Computed values

Task: estimate the HSE06+D3 result for Ge5Te6 (space group R-3m).
Answer: magnetic moment per atom 0.00 μ_B/atom